Simulation summary

We ran rev-vdW-DF2 on the band of the O-H stretch of hydrogen-bonded OH bonded to Hf and Si (one mode per cell) at the reacting site before the step O-HfCl3* + H2 → O-HfHCl2* + HCl (earlier: HfCl4 binds at O-H and loses Cl as HCl) on (101) surface of α-cristobalite SiO2 with 4.9 Q³ silanols/nm² (1.6 nm² per periodic cell) (remark: such values missed their lab check in r2SCAN+rVV10) and found that its harmonic frequency is 3392 cm⁻¹.